DFT results

ZnLi₂SiO₄ (space group Pc, #7) / HSE06 / calculated band gap Eg 5.98 eV
Pb3SnS3I2 (space group P3m1) / HSE06 / calculated band gap Eg 1.01 eV